DFT results

We ran DFT-r2SCAN on Mn substituting for Al at the Σ7 (321)[-111] symmetric tilt grain boundary in CsCl-type RuAl (substituting for Al 2.8 Å from the boundary plane, one solute atom per 1.00 nm²) (remark: not checked against measurements) and found that its segregation energy from a substitutional site in bulk RuAl (negative if bound) is 0.04 eV.
We ran DFT-r2SCAN on Al substituting for Ru at the coincidence interface of RuAl(110) with O-terminated α-quartz SiO2(0001) (substituting on the most open Ru site, one antisite atom per 1.26 nm², matched at 10:6 surface cells, rotated by 0°, SiO2 strained by 1.1% and -1%) (remark: not checked against measurements; an idealized interface, with no sites tried inside the SiO2; the partner has distorted; the host has moments that may be an artifact; the interface was relaxed in a higher electronic state) and found that its segregation energy from a substitutional site in bulk RuAl (negative if bound) is -2.06 eV.